DFT results

## K4BiSc3O8 (space group R-3m)
r2SCAN shifted to the HSE06 gap results
ordinary-ray index of refraction at a wavelength of 589 nm: 2.08
RI at 589 nm (along c): 1.95